Task: estimate the r2SCAN result for MgGaAl (space group Pnma).
Answer: total magnetic moment per atom 0.00 Bohr magnetons per atom